DFT results

With r2SCAN+rVV10, we obtain for the band of the antisymmetric Si-O stretch of O bonded to two Si (one mode per cell) at the reacting site after the step O-H* + SiMe3(NMe2) → O-SiMe3* + HNMe2 on trimethylsilylated α-cristobalite SiO2(101) (2.4 OSiMe3/nm², 2.4 OH/nm²) (simulation cell of 1.6 nm²) (remark: not checked against measurements; one of several forms of this termination; the product may have lower forms) an IR band intensity per simulation cell (electric field along the surface normal) of 170 km/mol.